First-principles data

Within ωB97M-V//r2SCAN+rVV10, (cyclopentadienyl)tris(dimethylamido)zirconium adsorbed on a full inhibitor layer of aniline (bound by aniline + OH* → C6H6N* + H2O; 4.2 per nm²), less one molecule per cell, on amorphous HfO2 with 6.7 OH per nm² (1.19 nm² cell) (remark: not checked against measurements; one patch of a glass that a learned potential made) is found to have a molecular adsorption energy, E(surface + molecule) − E(surface) − E(molecule) of -0.93 eV.